Computed values

the decomposition of adsorbed SiOC(CH3)(CHC(CH3)(O)) to adsorbed acetylacetonate and adsorbed atomic silicon on the (211) surface of iridium (acac: acetylacetonate) was studied in rev-vdW-DF2 (remark: this method missed its lab check; a much lower path may exist; an earlier saddle may be higher; no saddle, and the path may rise further), where its energy of the proposed path's top above the adsorbed reactant equals 1.31 eV. Within HSE06 on r2SCAN geometries, a Zn atom (bonded to 4 O at 1.91 to 2.03 Å) in amorphous InGaZnO_x (In/Ga/Zn molar ratio 1/3/6) (sample 1, generated by quenching, no defect introduced) (remark: such values missed their lab check; a learned potential made the glass) is found to have a quadrupole coupling C_Q of ⁶⁷Zn of 18.6 MHz. An O atom (neighbours Zn at 1.90 Å (which has 4 O), Zn at 2.05 Å (4 O), In at 2.14 Å (6 O); 2.98 Å from the defect) at an O vacancy (charge +2; the missing O was bonded to 1 In, 1 Ga and 1 Zn; nearest metals Zn at 2.3 Å, Ga at 2.7 Å, In at 3.0 Å, In at 3.1 Å and Ga at 3.4 Å) in amorphous In-Ga-Zn oxide (In:Ga:Zn = 2:1:2) (1 eV broadening, energy scale calibrated to ZnO's measured peak) was studied in LAK with a full core hole on r2SCAN geometries (remark: not checked against measurements; a learned potential made the glass), where its peak cross-section of the O K-edge absorption (1st of 3 peaks) equals 0.90 Mb, its peak cross-section of the O K-edge absorption (2nd of 3 peaks) equals 0.76 Mb and its peak cross-section of the O K-edge absorption (3rd of 3 peaks) equals 0.39 Mb. a two-atom system of uncharged In and La in free space (lowest state found, referenced to the free atoms) was studied in scalar-relativistic Hartree-Fock (remark: not checked against measurements), where its interaction energy (0.35 Å apart) equals 9922.1 eV, its interaction energy (0.4 Å apart) equals 6937.2 eV, its interaction energy (0.45 Å apart) equals 4976.3 eV, its interaction energy (0.5 Å apart) equals 3662.6 eV, its interaction energy (0.6 Å apart) equals 2032.9 eV and its interaction energy (0.7 Å apart) equals 1207.8 eV. Within r2SCAN on r2SCAN+rVV10 geometries, an Al atom (bonded to 3 C, and to 3 Ru of the surface) of intact adsorbed AlMe3 on adsorbate-free Ru(0001) (θ = 0.99 nm⁻²) (remark: at best metastable, as a reacted form is lower) is found to have a Bader charge of Al (ground state) of 2.23 e, a Bader charge of Al (with the core hole, counting its charge) of 1.76 e and an adsorbate's gain of Bader electrons with the core hole (which overstates the charge transfer) of 1.16. The reaction OH(surface) + HBr(g) → Br(surface) + H2O(g) on hydroxylated monoclinic HfO2(001) with a bridging OH coverage of 7.6 per nm², in which 1.9 OH per nm² have been replaced by Br (1.05 nm² slab cell) was studied in r2SCAN+rVV10 (remark: not checked against measurements), where its mean reaction energy (from zero up to this coverage) equals -0.01 eV and its mean reaction energy (from 0.9 per nm² up to this coverage) equals -0.02 eV. A Zn atom (bonded to 5 O at 2.01 to 2.13 Å) in low-density non-crystalline InGaZnO4 (mass density 5.24 g/cm³) (sample 4, generated by quenching, no defect introduced) was studied in HSE06 on r2SCAN geometries (remark: such values missed their lab check; a learned potential made the glass), where its quadrupole coupling C_Q of ⁶⁷Zn equals 22.7 MHz. Within PBEsol, the band of the Hf-N stretch of N bonded to two C and Hf (mixed with the rock of CH3 bonded to N; the lower in wavenumber of 2 such; one mode per cell) at the reacting site after the step Ge-H* + Hf(NEtMe)4 → Ge-Hf(NEtMe)3* + HNEtMe on Ge(100)-(2×1), with one H on each dimer atom (1.3 nm² cell) (remark: the product may have lower forms) is found to have a mean length of the stretching bonds of 2.006 Å. The band of the O-H stretch of hydrogen-bonded OH2 bonded to Al (the highest in wavenumber of 6 such; one mode per cell) on AlN(0001) with 0.75 ML OH and 0.25 ML H2O on the top-layer Al atoms (1.0 nm² per periodic cell) was studied in PBEsol (remark: the slab has an unscreened polarization field), where its mean length of the stretching bonds equals 1.010 Å. Within PBEsol on r2SCAN+rVV10 geometries, a c-ZrO2 (111) slab in vacuum (Fm-3m, 5 cation layers) (pristine surface, fixed symmetry) (remark: not checked against measurements) is found to have an energy of the crystal that it was cut from relative to the bulk monoclinic (P21/c) phase of 143.3 meV per cation. Within r2SCAN, Si3Ge (P-4m2) with Bi on 6.25% of the Ge sites (7.5×10²⁰ cm⁻³) (ordered alloy, periodic array of neutral dopants, at the undoped r2SCAN lattice, no spin-orbit coupling) (remark: not checked against measurements) is found to have a shift of the valence band edge on doping (aligned at the host's cores) of -0.028 eV, a spectral weight kept by the valence band edge of 99 %, a share of the valence band edge on Bi of 2.7 %, a shift of the conduction band edge on doping (aligned at the host's cores) of -0.198 eV, a spectral weight kept by the conduction band edge of 88 % and a share of the conduction band edge on Bi of 8.0 %. Within LDA, a (100) superlattice of rutile TiO2 and SnO2 (1 and 1 cation planes in turn, stress-free, space group Cmm2, the ideal rutile cell's axes) (remark: not checked against measurements) is found to have a lattice constant a of 4.653 Å, a lattice constant b of 4.653 Å, a lattice constant c of 3.051 Å, a volume per formula unit of 33.03 Å³ and a largest deviation of a cell angle from 90° of 0.3 degrees. Within r2SCAN-D4//PBE0-D3(BJ), the gas-phase reaction GeH3(NMe2) → GeH4 + MeN=CH2 (remark: not checked against measurements) is found to have a reaction enthalpy at 298 K of 88.8 kJ/mol. the reaction CoCp(CO)2* → Co(cyclo[CCHCHCHCH])(CO)2* + H* on Si-terminated CoSi2(111) was studied in rev-vdW-DF2 (remark: this method missed its lab check), where its activation barrier from the adsorbed reactant equals 0.79 eV and its energy of the transition state relative to the gas-phase reactant equals -0.53 eV. Within B2GP-PLYP-D3(BJ)//ωB97X-D3(BJ), the gas-phase dissociative electron attachment e⁻ + InH(OMe)2 → InH(OMe)⁻ + OCH3 (remark: not checked against measurements) is found to have a thermochemical threshold energy at 0 K of 1.34 eV. The reaction P (second layer) + Si (top layer) → P (top layer) + Si (second layer) (direct exchange between the top two layers; the two bonded atoms swap places directly, with no adatom or vacancy to help) on clean Si(001)-(2×1) under −1.5% biaxial strain (in-plane supercell area 2.29 nm²) was studied in RPBE//r2SCAN+rVV10 (remark: not checked against measurements; a higher saddle may lie on the way; its electronic state is in doubt), where its activation barrier equals 1.19 eV, its reverse barrier equals 1.81 eV and its overall barrier (largest rise from any state to a later one) equals 1.23 eV. polar o-phase (Pca21) ZrO2 containing uncompensated O vacancies at a site concentration of 4.69% (mechanically free, Zr32O61 cell, lowest of the unconstrained pathways found for reversing the polarization of 32 formula units) was studied in r2SCAN+rVV10 (remark: the saddle is unconfirmed), where its volume per cation site (at the transition state) equals 33.71 Å³ and its computed band gap (at the transition state) equals 1.28 eV. An isolated 1.75 nm thick (11-20) slab of CW (space group P-6m2) (conduction along [0001] at 300 K, 12 atomic planes thick) was studied in r2SCAN (remark: not checked against measurements; magnetic here, unlike the bulk, perhaps spuriously; functionals differ widely on its moments), where its ballistic conductance per width (Fermi level shifted by -0.2 eV) equals 7.81 G₀/nm, its ballistic conductance per width (Fermi level shifted by -0.1 eV) equals 7.71 G₀/nm, its ballistic conductance per width (Fermi level shifted by +0.1 eV) equals 8.65 G₀/nm and its ballistic conductance per width (Fermi level shifted by +0.2 eV) equals 8.79 G₀/nm. H_O (one H on an O site) in amorphous In-Ga-Zn oxide with In:Ga:Zn = 1:4:1 (mean over 6 sites in a 1 In + 2 Ga environment) was studied in HSE06 (remark: a learned potential made the glass; not checked against measurements; leaves out levels buried in the valence band; some of its traps are shallow in r2SCAN, and may ionise in a larger cell), where its filled Kohn-Sham defect level relative to the conduction band minimum (charge -1) equals -1.30 eV. Within detailed balance with unit sticking on optB88-vdW//rev-vdW-DF2, AlH(N(CH3)2)2 adsorbed on Al-terminated Al3Ta(110) (remark: the same calculation in rev-vdW-DF2 missed its lab check on binding energies) is found to have a log10 of the desorption rate constant in s⁻¹ (200 °C) of -11.5, a log10 of the desorption rate constant in s⁻¹ (300 °C) of -6.0 and a log10 of the desorption rate constant in s⁻¹ (400 °C) of -2.3. Within PBEsol ΔSCF on r2SCAN+rVV10 geometries, a C atom (in C11H25HfN3; bonded to H, 2 C and Hf; one of 5 alike) of reacted HfCp(NMe2)3 (turned into C11H25HfN3 (with H2 from the slab, on O)) on α-quartz SiO2(0001) with 9.7 geminal silanols per nm² (coverage 0.70 per nm²) (remark: its lab check passed, but had no case like this; other products may be lower) is found to have a core-level C 1s binding energy (from the vacuum level of the adsorbate-free surface, calibrated to one measured line) of 290.98 eV. A Cr(La) center in hexagonal La2O3 (space group P-3m1) was studied in HSE06 (remark: less sure for a partly filled d or f shell; r2SCAN misplaces the host's 4f levels; the host's gap may be too narrow; this method missed its lab check), where its transition level above valence band (+3/+2) equals 0.97 eV, its transition level below conduction band (+3/+2) equals 4.31 eV, its transition level above valence band (+2/+1) equals 1.31 eV, its transition level below conduction band (+2/+1) equals 3.96 eV, its transition level above valence band (-1/-3) equals 4.75 eV and its transition level below conduction band (-1/-3) equals 0.52 eV. ZrO2 in the polar orthorhombic Pca2_1 structure doped with Si at 3.12% of cation sites and containing uncompensated O vacancies at 1.56% of O sites (stress-free, one Zr31SiO63 SQS, homogeneous ferroelectric reversal along the tetragonal-mediated path) was studied in LDA (remark: the same calculation in r2SCAN+rVV10 missed its lab check; real films switch at far lower fields), where its intrinsic coercive field from the path's steepest slope (forward) equals 10.6 MV/cm and its intrinsic coercive field from the path's steepest slope (backward) equals 10.3 MV/cm. The reaction O-H* + MoCl5 → O-MoCl4* + HCl at a full inhibitor layer of benzenethiol (bound by PhSH + OH* → C6H5S* + H2O; 2.7 per nm²) on amorphous Al2O3 with 7.2 OH/nm² (in-plane cell area 1.11 nm²) was studied in optB88-vdW//r2SCAN+rVV10 (remark: not checked against measurements; one patch of a glass that a learned potential made; the separated products may be too high; the slab has a lower form), where its reaction energy (from the separated reactants to the separated products) equals -1.05 eV.